First-principles data

According to DFT-r2SCAN, the (110) facet of GaAl3As4 (No. 215) has a r2SCAN E_ads(NH3, molecular) of -1.77 eV. At the DFT-r2SCAN level, NiIr2Pt6 (No. 71) shows a theoretical density of 20.34 g/cc, an energy relative to competing phases of 82 meV/atom, a crystal binding energy relative to isolated atoms of 5.85 eV atom⁻¹ and an electronic DOS g(EF) of 1.20 per eV per atom. According to r²SCAN+rVV10, LiPb4GdTh6Cl36 (No. 1) has a bulk modulus B0 of 18 GPa. At the DFT-r2SCAN level, Th5Ag2Bi (No. 140) shows a magnetic moment of 0.00 μB/atom.